Simulation summary

Formula	Symmetry	Case	Theory	Remark	Result
decomposition of adsorbed Ti(NH2)(HI)I2 to adsorbed Ti(NH2)I2 and adsorbed HI on N/Ti-terminated TiN(100)	-	-	harmonic transition-state theory on RPBE//rev-vdW-DF2	a bond is so stretched that an adsorbate may be little more than its pieces; the path may not begin at the reactant's pose	log10 of the forward rate constant in s⁻¹ at 200 °C 10.5; log10 of the forward rate constant in s⁻¹ at 300 °C 10.8; log10 of the forward rate constant in s⁻¹ at 400 °C 11.0
Cr diffusion in fcc Au (bulk)	-	-	PBEsol	the same calculation in r2SCAN missed its lab check	Em(Cr_Au–V_Au) 1.01 eV
non-crystalline InGaZnO4	-	Zn atom (bonded to 4 O at 1.86 to 2.12 Å), quenched, defect-free, sample ID 1	HSE06 on r2SCAN geometries	such values missed their lab check; a learned potential made the glass	⁶⁷Zn quadrupole coupling C_Q (eQV_zz/h) -27.5 MHz
electron ionization of gaseous AgS with loss of a neutral sulfur atom to leave Ag⁺ + 2e⁻	-	-	PBE0-D3(BJ)//ωB97X-D3(BJ)	not checked against measurements	thermodynamic threshold energy at 0 K 9.93 eV
monoclinic hafnium oxide	#14	O-site Te (Te_O), at the O site with 4 Hf neighbors (average distance 2.20 Å), spin moment 1 μB in the +3 charge state and 0 μB in the +2 charge state, with the +2 charge state in a metastable structure	r2SCAN	it has rearranged away from the named sites; one charge is never the lowest (negative U); from an extrapolated curve; such barriers missed their lab check, and real ones can be far lower	classical activation energy for electron capture at charge +3, from the CC diagram 0.60 eV
SnO2 (P42/mnm) with As on 4.17% of the Sn sites (1.1×10²¹ cm⁻³)	-	periodic array of neutral dopants, at the undoped r2SCAN lattice, no spin-orbit coupling	HSE06 on r2SCAN geometries	not checked against measurements	doping-induced shift of the lowest level of the split conduction band edge -0.437 eV; spectral weight of the lowest level formed by splitting of the conduction band edge Ec 90 %; shift with doping of the next-to-lowest level of the split conduction band minimum (CBM) 2.166 eV; fraction of conduction-band-edge spectral weight in the second lowest of the split levels 8 %
bare Mo(110)	-	MoO2Cl2 adsorbed on a full inhibitor layer of thiophene (bound by thiophene → C4H4S*; 2.6 per nm²), less one molecule per cell,, 1.54 nm² cell	transition-state theory on rev-vdW-DF2//r2SCAN+rVV10	not checked against measurements; with estimated vibrations	Arrhenius activation energy of molecular desorption at 400 °C 4.79 eV; base-10 logarithm of the rate constant for desorption of the intact molecule in s⁻¹ at 250 °C -28.1; base-10 logarithm of the rate constant for desorption of the intact molecule in s⁻¹ at 400 °C -17.7; base-10 logarithm of the rate constant for desorption of the intact molecule in s⁻¹ at 550 °C -11.2
Si0.5Ge0.5(001) channel strained to Si with HfO2/SiO2 as gate dielectric	-	model's 4 Si atoms bonded to two O, one Ge and one Si in the Si0.5Ge0.5 in a stack	PBEsol on HSE06 geometries	atoms' shifts narrowly missed their lab check; one small model of the interface; the alloy is an ordered stand-in; the frozen core made Si's shifts 12% too large in test molecules	mean initial-state Si 2p core-level shift (CLS), referenced to the average BE inside the Si0.5Ge0.5 0.83 eV; lowest value of the initial-state Si 2p core-level shift (CLS) with the mean line inside the Si0.5Ge0.5 set to zero 0.63 eV; maximum initial-state Si 2p binding energy shift relative to the average line inside the Si0.5Ge0.5 1.13 eV